First-principles data

rhombohedral RbCu₄P₂ (space group R3̄m) by r2SCAN => average Bader volume of Rb 26.9 Å³, average Bader volume of Cu 12.7 Å³, average Bader volume of P 21.6 Å³
UH4C8O6 (space group P-1) by r2SCAN+rVV10 => E_above_hull 165 meV/atom, cohesive energy per atom 5.94 eV per atom, crystal density 3.31 g/cc, formation energy per atom including spin-orbit coupling -0.989 eV per atom
cubic TiMoFe₄ (space group F4̄3m) by r2SCAN (remark: metallic, and in good metals electrons carry most of the heat) => ratio of bulk to shear moduli (K/G) 1.69, P-wave velocity VP 6.14 km s⁻¹, shear wave velocity 3.53 km s⁻¹, mean sound speed 3.92 km s⁻¹, θD 495 K, minimal lattice thermal conductivity (k_min) 1.3 W/(m·K)
monoclinic LiCdPuO₅ (space group C2/c) by r2SCAN => energy separation to the next valence band of the same spin 0.03 eV
tetragonal BaLa₅Zn₄ (space group P4/mmm) by r2SCAN (remark: metallic, and in good metals electrons carry most of the heat) => ratio of bulk to shear moduli (K/G) 1.92, P-wave velocity VP 2.92 km s⁻¹, shear wave velocity 1.62 km s⁻¹, mean sound speed 1.80 km s⁻¹, θD 171 K, minimal lattice thermal conductivity (k_min) 0.35 W/(m·K)
hexagonal Zr₃NiRhAuAl₃ (space group P6̄) by r2SCAN => Re(ε) at 633 nm 2.1, Im(ε) at 633 nm 24
monoclinic Pd₂AuTe₄ (space group C2/m) by r2SCAN+rVV10 => stiffness matrix element C44 15.2 GPa, stiffness matrix element C55 15.0 GPa, stiffness matrix element C66 18.8 GPa, stiffness matrix element C15 -3.0 GPa, stiffness matrix element C25 -2.7 GPa, stiffness matrix element C35 -8.6 GPa
tetragonal La₂HgGe₂ (space group P4/mbm) by r2SCAN => Re(ε) at 633 nm 0.77, Im(ε) at 633 nm 21
monoclinic Np(OH)₂Cl (space group P2₁/m) by r2SCAN+U => cell volume per atom 13 Å³ per atom
orthorhombic Cs₂SnI₃Cl (space group Immm) by r2SCAN+rVV10 => effective hole mass parallel to b 0.074 m0, effective mass of holes in the a direction 0.18 m0
orthorhombic Sr₂Rh₃Bi₄ (space group Fmmm) by r2SCAN+rVV10 => cell volume per atom 25 Å³ per atom
tetragonal Ru₂TaSi (space group I4/mmm) by r2SCAN => cell volume per atom 14 Å³ per atom
orthorhombic Li₄Fe₂O₅ (space group Cmmm) by HSE06 => computed smallest valence-to-conduction band separation at the same k-point 3.50 eV
hexagonal Sr₂Mg₁₂Au₇ (space group P6̄) by r2SCAN => maximum ρλ over the transport axes 21.6 ×10⁻¹⁶ Ω m²
rhombohedral Rb₆IrF₁₂ (space group R3̄) by r2SCAN => shortest Ir–F bond length 1.89 Å, shortest Rb–F bond length 2.64 Å
orthorhombic Ti₅In₆ (space group Immm) by r2SCAN => magnetization M 0.0 μB/atom